{"formula": "Ga4Al3As3Sb4", "sg": "No. 160", "case": "on the lattice of Ga4Al3P3Sb4", "xc": "HSE06", "calculated minimum direct band gap [eV]": 0.386}